Simulation summary

With DD-PBE0 on HSE06 geometries, we obtain for a pair made of Hf incorporated on the Al sublattice and a vacant Al site in AlN (charge +1, spin 3/2, about Cs symmetry, nucleus: Al with 4 N at 1.87 to 1.88 Å, 1.87 Å from the atom with the most spin, mean of 2 alike) (remark: the ground state is unsure; the isotropic part lacks core polarization) a ²⁷Al isotropic hyperfine coupling constant of -9.49 MHz and a ²⁷Al dipolar hyperfine coupling b (A∥ = a_iso + 2b) of 0.39 MHz.